Computed values

| compound | system | method | remark | result |
|---|---|---|---|---|
| the reaction CH3CH2OH* → CH3CHOH* + H* on Ru(0001) precovered with 1.9 (EtCp) per nm² | 1.59 nm² cell | harmonic transition-state theory on r²SCAN+rVV10//rev-vdW-DF2 | the same calculation in rev-vdW-DF2 missed its lab check on clean surfaces' barriers | log₁₀ of the forward rate constant k_f (s⁻¹) at 200 °C 3.6; log₁₀ of the forward rate constant k_f (s⁻¹) at 300 °C 5.2; log₁₀ of the forward rate constant k_f (s⁻¹) at 400 °C 6.3; log10 of the backward rate constant in site⁻¹ s⁻¹ at 300 °C and unit coverages 2.4; log10 of the reactive sticking coefficient at 300 °C, neglecting site blocking by the layer -4.6 |
| reaction Mo(CH2CHCH2)Cp(CO)2* → Mo(CH2CHCH2)Cp(CO)* + CO* on Mo(110) precovered with 4.6 H per nm² | lateral cell area: 1.75 nm² | harmonic transition-state theory on r²SCAN+rVV10//rev-vdW-DF2 | the same calculation in rev-vdW-DF2 missed its lab check on clean surfaces' barriers; a bond is so stretched that an adsorbate may be little more than its pieces; an adsorbed state may be short-lived; may be too fast, as any rise to the separated fragments isn't counted | log₁₀ of the forward rate constant k_f (s⁻¹) at 200 °C 8.9; log₁₀ of the forward rate constant k_f (s⁻¹) at 300 °C 9.5; log₁₀ of the forward rate constant k_f (s⁻¹) at 400 °C 9.9 |
| formation of atomic silicon and hexafluoroacetylacetonate from SiOC(CF3)(CHC(CF3)(O)) on Rh(111) (all species adsorbed) | hfac: hexafluoroacetylacetonate | harmonic transition-state theory on rev-vdW-DF2 | this method missed its lab check on barriers | log₁₀ of the forward rate constant k_f (s⁻¹) at 200 °C 5.9; log₁₀ of the forward rate constant k_f (s⁻¹) at 300 °C 7.2; log₁₀ of the forward rate constant k_f (s⁻¹) at 400 °C 8.0; log10 of the backward rate constant in site⁻¹ s⁻¹ at 300 °C and unit coverages 9.5 |
| bond scission of adsorbed OSiO that gives SiO* and O* on iridium (211) | - | harmonic transition-state theory on RPBE//rev-vdW-DF2 | - | log₁₀ of the forward rate constant k_f (s⁻¹) at 200 °C 0.3; log₁₀ of the forward rate constant k_f (s⁻¹) at 300 °C 2.6; log₁₀ of the forward rate constant k_f (s⁻¹) at 400 °C 4.1; log10 of the backward rate constant in site⁻¹ s⁻¹ at 300 °C and unit coverages 0.0 |
| decomposition of SiCl3OH* to SiCl3* + OH* on the Si-terminated (10-11) facet of hexagonal-phase MoSi2 | - | harmonic transition-state theory on RPBE//rev-vdW-DF2 | the reactant is unbound in this method, so this means little | log₁₀ of the forward rate constant k_f (s⁻¹) at 200 °C 1.6; log₁₀ of the forward rate constant k_f (s⁻¹) at 300 °C 3.3; log₁₀ of the forward rate constant k_f (s⁻¹) at 400 °C 4.5 |